DFT results

Formula  Symmetry  System  Method  Calculated energy gap [eV]
Rh2Pt4In7Sn  Pm  -1.6% uniaxial strain along [100]  HSE12  0.0